PBEsol gives the (100) surface of HfCrN (P4/nmm) (4.6 Å film) (remark: doubtful) an E_surf of 3.20 J/m^2.

r2SCAN+SOC predicts that Zr4Al (I4/m) (remark: doubtful: it includes the strain energy of another functional's geometry) has an E_f of -0.19 eV/atom.

PBEsol gives In2TeS(110) surface (Pmn2_1) (9.4 Å slab) a mean NN distance of 2.607 Å, a slab thickness d between the centres of the outermost atoms of 6.305 Å and a minimum nearest-neighbour distance of 2.529 Å.

PBEsol gives FePdNi2B2 (Fmm2) a cell volume per atom of 9.4 A^3/atom.

PET-OMat-S+D3(BJ) (machine-learned potential) predicts that a P-on-S substitution in CsLiFeS2 (Cmme) (1 of 12 replaced) has a substitutional energy of 1.59 eV.

LDA gives PuOsB4 (Cmmm) (remark: not the ground state) a DOS within ~0.4 eV of E_F of 0.899 states/eV per atom, a spin polarization P close to the Fermi level of 70.64 % and a maximum spin magnetic moment on a single atom of 4.181 Bohr magnetons.

HSE06 gives a B-on-C substitution in HfW2C2 (R-3m) (1 of 14 replaced) a DOS within ~0.4 eV of E_F of 0.345 states/eV per atom.

PET-OMAD-S+D3(BJ) (machine-learned potential) gives Al2NP (Pmc2_1) (remark: without LO-TO splitting) a highest phonon wavenumber at q = 0 (without LO–TO splitting) of 677 cm-1.